First-principles data

Crystal & Symmetry & Case & Theory & Result \\
\hline
WMoS2TeSe & P3m1 & 1 + 1 superlattice & PBE+D3(BJ) & ρ 7.855 g/cm³; ⟨dNN⟩ 2.485 angstrom; lattice parameter a 3.267 angstrom; unit-cell parameter c 12.59 angstrom; average distance between Se and its 3 nearest neighbours 2.536 angstrom; average distance between Te and its 3 nearest neighbours 2.713 angstrom \\
SnPbZrRuO6 & R3m & 1 + 1 superlattice & PBE & ρ 7.389 g/cm³; ⟨dNN⟩ 2.096 angstrom; lattice parameter a 5.756 angstrom; unit-cell parameter c 14.43 angstrom; average distance between Pb and its 3 nearest neighbours 2.602 angstrom; average distance between Sn and its 3 nearest neighbours 2.320 angstrom \\